compound  space group  theory  remark  electron band mass [mₑ]
AlSc2Y3N6  Cmmm  DFT (r2SCAN)  -  0.26
MgCd4Se4Te  Imm2  DFT (r2SCAN)  -  0.12
Ag3AsS2Te2  C2  DFT (PBEsol)  doubtful  0.33
In2LiSbTe2  I-4m2  TM  -  0.09
LuCoH6  R-3m  DFT (r2SCAN)  -  0.65
Mg4Te2SSe  Pmm2  LAK  -  0.28
LiN3  I4/mcm  hybrid DFT (HSE06)  -  0.95
In2GaAlS4  I-4  DFT (LDA)  -  0.32
CdPtTaLi  F-43m  DFT (LDA)  -  2.22
AlAuS2  I-42d  TASK  -  0.25
Ga4InAlP4Sb2  C2  vdW-DF3-opt1  -  0.06
HgMg3S4  P-43m  MS0  -  0.24